Calculated properties

gaseous Rh(acac), name: (acetylacetonato)rhodium; CCSD(T)//ωB97X-D3(BJ) (remark: not checked against measurements; a ground state's spin is unsure; spin-contaminated); electron affinity at the fixed neutral geometry 0.51 eV
gaseous MoF2Cl4, name: tetrachlorodifluoromolybdenum; CCSD(T)//ωB97X-D3(BJ) (remark: not checked against measurements; a large triples correction); electron affinity at the fixed neutral geometry 4.64 eV; EA_adiab 4.93 eV; anion VDE 5.01 eV
gaseous V(NtBu)I3, name: (tert-butylimido)triiodovanadium; ωB97M-V//ωB97X-D3(BJ) (remark: not checked against measurements; far from the other functionals; the double hybrid and the other functionals disagree; probably a little low, as the bonds to iodine come out too short); electron affinity at the fixed neutral geometry 2.93 eV; anion VDE 3.71 eV